First-principles data

Within MACE-MPA-0 (machine-learned potential), Re3MoS4Te4 (R3m, rhombohedral) is found to have a bulk elastic modulus of 90 GPa.